Calculated properties

Crystal & Symmetry & Case & Theory & Remark & Result \\
\hline
RhCo4 & R-3m, rhombohedral & - & DFT (PBEsol) & - & near-Fermi-level density of states (DOS, window half-width ≈ 0.2 eV) 1.265 states/eV per atom; spin polarization near the Fermi level -39.96 %; highest spin moment of any atom 1.778 Bohr magnetons \\
(001) Pt8Sn surface & I4/mmm, tetragonal & d_slab = 7.9 Å & HSE06 hybrid DFT & - & near-Fermi-level density of states (DOS, window half-width ≈ 0.2 eV) 0.575 states/eV per atom \\
(100) In6GaSn2 surface & C2/m, monoclinic & d_slab = 6.2 Å & BEEF-vdW & doubtful & near-Fermi-level density of states (DOS, window half-width ≈ 0.2 eV) 0.412 states/eV per atom \\
Ga3AlPSb3 & Pmm2, orthorhombic & neutral Sb-on-Al antisite, vs. pure elements, 32 atoms/cell & SCAN+rVV10 & doubtful: it includes the strain energy of another functional's geometry & formation enthalpy 1.78 eV \\